First-principles data

Compound	Space group	measured	Theory	Remark	E_f [eV/atom]
tetragonal YB4	No. 127	formation enthalpy -261.7 kJ/mol (UB4 type, 298 K, reaction calorimetry with Pt)	vdW-DF-cx	-	-0.6
orthorhombic HgTlCl3	No. 62	-	revPBE+D3	D3 may have made this false	-1.0
sphalerite-type CuF	-	-	BEEF-vdW, with its ensemble's spread	-	-0.9
monoclinic CeNaP2Se6	No. 14	-	r2SCAN0	-	-1.0
rhombohedral KAl3S2O14H6	No. 166	formation enthalpy -5169.8 kJ/mol (alunite, 298 K, synthetic, almost stoichiometric)	r2SCAN+rVV10	-	-2.0
Hg3Se2Br2	C2/m	-	DFT (PBE)	-	-0.4
Ru2MnGe	Fm-3m	-	DFT (PBE)	-	-0.2
tetragonal InTlSe2	No. 140	-	PBE0	-	-0.6
zinc-blende BSb	-	-	AM05	-	0.4
TaFe2	P63/mmc	formation enthalpy -13.8 kcal/mol (298 K)	rev-vdW-DF2	-	-0.2
eulytine (Bi4Si3O12)	-	-	revPBE+D3	-	-2.0
triclinic NaSi3BO8	No. 2	-	RPBE	-	-2.5